Q: What does PBEsol+D3(BJ) give for I2SeSr2 in R-3m, rhombohedral?
A: The calculated minimum direct energy gap is 3.167 eV.

Q: What does SCAN+rVV10 give for cuprous hexafluoroantimonate in Fm-3m, cubic?
A: The magnetic moment is 0.0 μB/atom.

Q: What does CHGNet 0.3.0+D3(BJ) (machine-learned potential) give for MgZnSSe in R3m (+2% biaxial strain in the (10-10) plane)?
A: The atomic volume is 23 Å³ per atom.

Task: estimate the PBEsol result for AlAuNd in P-62m, hexagonal (remark: doubtful: the run may have ended in a false, metastable or unconverged electronic or spin state).
Answer: E_f -0.7 eV atom⁻¹

Task: estimate the HSEsol result for IrSn in R-3m, rhombohedral.
Answer: density of electronic states g(E) within roughly 0.4 eV on either side of the Fermi level 0.391 states/eV per atom

Task: estimate the PBEsol result for ZrNb2Ti3Ge2Si in Amm2 (+1.2% biaxial strain in the (010) plane).
Answer: atomic volume 17 Å³ per atom

Q: What does PET-OMAD-S (machine-learned potential) give for LiNbS3 in Amm2, orthorhombic?
A: The atomic volume is 23 Å³ per atom.

Task: estimate the DD-r2SCANH result for C14H14Cl2N2O4Pt in C2/c, monoclinic (under an applied pressure of 4.5 GPa).
Answer: calculated minimum direct energy gap 4.684 eV

Q: What does r2SCAN+D3(BJ) give for C14N2H6SeS in P1 (at 3 GPa)?
A: The atomic volume is 10 Å³ per atom.

Task: estimate the PBEsol result for BaSrZr2O6 in Imm2 (+2% uniaxial strain along [100]).
Answer: calculated VBM–CBM gap 3.4 eV

Task: estimate the optB88-vdW result for BrF6Li in R-3m, rhombohedral.
Answer: orientationally averaged effective hole mass (harmonic average) 3.572 m0

Task: estimate the PBEsol result for Al3As2In3Sb4 in P3m1, trigonal.
Answer: E_f -0.1 eV atom⁻¹

Q: What does r2SCAN give for Bi2NbO6Sr in R3, rhombohedral?
A: The R(589 nm) is 14.79 %, the n at 589 nm is 2.169, the extinction coefficient k at 589 nm is 0.374, the n at 193 nm is 1.916 and the extinction coefficient k at 193 nm is 1.684.

Task: estimate the PET-MAD-S 1.6+D3(BJ) (machine-learned potential) result for AlAs6GaIn4 in Cm, monoclinic ((001) plane strained biaxially by +0.8%).
Answer: elastic strain energy 1.273 meV per atom and average in-plane stress (σxx + σyy)/2 (tensile > 0) 0.958 GPa

Task: estimate the HSE06 result for AgFe2GaTe4 in Aem2 (remark: not the ground state; doubtful).
Answer: calculated VBM–CBM gap 0.5 eV

Task: estimate the PBEsol result for AuCu5Sn6 in C2/m, monoclinic (under +4.5% shear between [001] and [010]).
Answer: ⟨dNN⟩ 2.579 angstrom, shortest Cu–neighbor distance in the first coordination shell 2.483 angstrom and maximum first-shell Cu–neighbour separation r_max 2.812 angstrom

Task: estimate the PET-OMat-S (machine-learned potential) result for MgZn3Se4 in P-4m2.
Answer: B0 53 GPa

Q: What does HSE06+D3(BJ) give for Ga2S2Se3 in Cm, monoclinic?
A: The calculated VBM–CBM gap is 1.7 eV.

Q: What does CHGNet 0.3.0+D3(BJ) (machine-learned potential) give for xenon in Fm-3m, cubic (under an applied pressure of 4 GPa)?
A: The B0 is 39 GPa.
In experiments on Xe (solid, Fm-3m) at ambient pressure, the bulk modulus is 3.65 GPa (0 K).

Q: What does r2SCAN give for GePd4 in P-1, triclinic?
A: The density of electronic states g(E) within roughly 0.2 eV on either side of the Fermi level is 0.472 states/eV per atom.

Q: What does BEEF-vdW give for Ca2Sb2SeSr2 in I4/mmm, tetragonal (in the Sr2Ca2Sb2S lattice)?
A: The calculated minimum direct energy gap is 1.151 eV.

Task: estimate the PBEsol result for AgCo4Ti3 in P3m1, trigonal.
Answer: atomic volume 13 Å³ per atom

Task: estimate the PBEsol result for CoGe2NiPt2 in P-4m2, tetragonal.
Answer: E_f -0.3 eV atom⁻¹

Q: What does rev-vdW-DF2 give for Cl7Nb3Te in P3m1, trigonal (remark: doubtful)?
A: The orientationally averaged effective hole mass (harmonic average) is 4.419 m0.